Calculated properties

Task: estimate the r2SCAN molecular dynamics result for the recoil ejection of GaCl3 from the surface of clean GaAs(110) surface after addition of 8.9 Cl/nm² (T = 0 K, supercell area 1.35 nm², one trajectory following a 0.6829 eV outward normal recoil of the whole GaCl3 species, with its Ga atom 1.78 Å deeper than the topmost atom and 1 Ga–Cl bond to the surface).
Answer: maximum restoring force on GaCl3 0.46 eV/Å, height gain of the GaCl3 at peak restoring force 0.570 angstrom, angle of departure from the surface normal as the recoiling GaCl3 comes clear 28 °, lateral center-of-mass kinetic energy of GaCl3 upon detachment from the surface 0.02 eV, rotational and vibrational kinetic energy of GaCl3 on leaving the surface 0.04 eV and total kinetic energy of the slab atoms at the moment the GaCl3 comes clear 0.04 eV